DFT results

We ran OFR2 on Ge2NiPtSi2 [R-3m] (remark: doubtful: it includes the strain energy of another functional's geometry) and found that its formation energy is -0.26 eV per atom. When MgZn2S2Se [Imm2] is calculated with PET-OMat-S (machine-learned potential), the shear modulus (Hill average) is 25.23 GPa, the Young's modulus (Hill average) is 66.29 GPa, the Poisson's ratio (Hill average) is 0.314, the longitudinal speed of sound in a polycrystal is 5.012 km/s, the transverse speed of sound in a polycrystal is 2.610 km/s and the elastic Debye temperature is 309.0 K. When CuRh [P4/mmm] is calculated with r²SCAN, the volume is 12.9 Å³ per atom. We ran TM on Al5Ti3 [Pmmm] and found that its volume is 15.7 Å³ per atom. We ran r²SCAN on scandium nitride [P-6m2] and found that its density is 4.201 g/cm³, its mean distance to the nearest neighbour is 2.273 Å, its lattice constant a is 3.092 Å, its lattice constant c is 2.815 Å and its mean distance from the Sc site to its 6 nearest neighbours is 2.273 Å. In experiments on ScN (B1, Fm-3m), the density is 4.21 g/cm³. When Cr2MoNb2Ta [Cmmm] (+2.4% equibiaxial strain in (010), other strain components zero) is calculated with GGA-PBEsol, the density of states within about 0.2 eV of the Fermi level is 0.833 states/eV per atom, the energy relative to the unstrained cell is 26.12 meV/atom and the mean in-plane stress, positive in tension is 10.84 GPa. When Al2Ga5InO12 [P1] is calculated with GGA-PBEsol, the calculated band gap is 2.63 eV. When Ag3W [Pmmm] is calculated with HSE, the transverse speed of sound in a polycrystal is 1.905 km/s and the elastic Debye temperature is 248.3 K.